DFT results

| Formula | Space group | Method | Result |
|---|---|---|---|
| Ni$_{2}$RhTa | I-4m2 | DFT-PBEsol | density 13.00 g/cc; ⟨d$_{NN}$⟩ 2.615 angstrom; cell parameter a 3.698 angstrom; cell length c 7.496 angstrom; average Ni-site bond length (12 nearest neighbors) 2.627 angstrom |
| Ni$_{2}$TiSi | P6$_{3}$/mmc | DFT-r2SCAN | density 6.499 g/cc; ⟨d$_{NN}$⟩ 2.379 angstrom; cell parameter a 3.864 angstrom; cell length c 7.641 angstrom; average Ti-site bond length (8 nearest neighbors) 2.563 angstrom |